Computed values

| compound | case | method | remark | result |
|---|---|---|---|---|
| stepped silicon (001)-(2×1) surface, rebonded SB edge structure, all other surface sites capped by H | reaction Cl* + H* → HCl(g) (recombinative desorption) at the two atoms of the upper terrace's last dimer (Si-Cl and Si-H), periodic surface cell, 4.73 nm² | transition-state theory on HSE06-D3(BJ)//r²SCAN+rVV10 with a ωB97M-V cluster correction | r2SCAN+rVV10 missed its lab check on barriers; a bare dimer is flat rather than buckled in some state; the products lie above the transition state | common logarithm of the reaction rate constant over the barrier (s⁻¹) at T = 400 °C -7.1; common logarithm of the reaction rate constant over the barrier (s⁻¹) at T = 600 °C -2.3; common logarithm of the reaction rate constant over the barrier (s⁻¹) at T = 800 °C 0.7; common logarithm of the reaction rate constant over the barrier (s⁻¹) at T = 1000 °C 2.8 |
| amorphous SiO$_2$ with an OH coverage of 4.1 nm⁻² | etch step (*O)2SiF2 + HCl(g) + H2O(g) → (*O)SiClF2 + *OH + H2O(g) (HCl breaking the Si-O back bond, with H2O as the proton's relay; once the site has reacted with 1 HF), 1.45 nm² cell, Si site starting with 1.57 and 1.58 Å bonds to F and 1.59 and 1.61 Å bonds to O | transition-state theory on RPBE//r²SCAN+rVV10 | r2SCAN+rVV10 missed its lab check on barriers; one patch of a glass that a learned potential made; one site of one small amorphous model; the products lie above the transition state; the surface is metastable, as it has a lower form | common logarithm of the elementary-step rate constant in s⁻¹ at 25 °C, referenced to the adsorbed state -8.4; common logarithm of the elementary-step rate constant in s⁻¹ at 250 °C, referenced to the adsorbed state 0.1; common logarithm of the elementary-step rate constant in s⁻¹ at 600 °C, referenced to the adsorbed state 4.5 |
| Si(001) surface with a 2×1 surface unit cell and Cl termination | reaction GeCl2(g) + Cl* → GeCl3* (insertion in a surface bond) at a surface Ge atom next to Ge, periodic surface cell, 2.36 nm² | transition-state theory on r²SCAN+rVV10 | not checked against measurements | log k (base 10, s⁻¹) referenced to the adsorbed state, T = 800 °C 9.0; log k (base 10, s⁻¹) referenced to the adsorbed state, T = 1000 °C 9.4 |